DFT results

formula  space group  system  theory  remark  nearest-neighbor Mg-N distance (charge state +4) [Å]  Δr(Mg) from the lattice site, q = +4 [Å]  nearest-neighbor Mg-N distance (charge state +3) [Å]  Δr(Mg) from the lattice site, q = +3 [Å]  nearest-neighbor Mg-N distance (charge state +2) [Å]  Δr(Mg) from the lattice site, q = +2 [Å]
Si2CN4  Aea2  Mg-on-C substitution (Mg_C)  DD-RSH-CAM  this charge state isn't settled  2.12  3.01  2.11  2.89  2.10  2.82